Simulation summary

## WMoSSe3 [Pmc21], sheet, 1 layer
HSE12+SOC results
remark: doubtful
electron affinity: 3.72 eV

## Y5TaNbO12 [C2]
DFT (PBEsol) results
energy of formation: -3.45 eV/atom

## AlCoFe4, (110)-oriented film, about 8 Å thick, with In for the outermost Al
r2SCAN meta-GGA results
theoretical band gap: 0.00 eV

## trigonal As2Cu2U [P-3m1, #164]
HISS results
density of states within about 0.4 eV of the Fermi level: 0.097 states/eV per atom
spin polarisation near the Fermi level: 83.12 %
largest spin moment on one atom: 1.895 μB

## hexagonal Al5Ba5Sn [P-6m2, #187]
HSEsol results
remark: doubtful
density of states within about 0.4 eV of the Fermi level: 0.298 states/eV per atom

## Ti2Ni2GeSi [Pmc21]
r2SCAN-L results
remark: doubtful: it includes the strain energy of another functional's geometry
energy of formation: -0.72 eV/atom

## monoclinic AsClSe [C2/m, #12], free-standing 2D crystal, 1 layer
r2SCAN+D3(BJ) results
mean electron mass: 0.55 m_e

## AlB2P2As [P21], neutral P vacancy (next to 4 B), 48-atom cell
DFT-LDA results
theoretical gap between filled and empty levels: 0.017 eV

## tetragonal Ag4Se5Sn [I4/m, #87]
DFT (PBEsol) results
remark: without LO-TO splitting
top optical phonon: 169 cm-1

## orthorhombic CrIr3 [Pmmn, #59]
r2SCAN meta-GGA results
lattice constant a: 4.266 Å
lattice constant b: 5.399 Å
lattice constant c: 4.687 Å
density: 19.34 g/cm³
mean distance to the nearest neighbour: 2.632 Å
shortest distance between two atoms: 2.627 Å

## Hf3Ge2 [P4/mbm], Ru substituting for Ge, 1 in 12
rev-vdW-DF2 results
density of states within about 0.4 eV of the Fermi level: 0.662 states/eV per atom

## rhombohedral As3In4P [R-3m, #166]
DFT (PBEsol) results
density of states within about 0.4 eV of the Fermi level: 0.469 states/eV per atom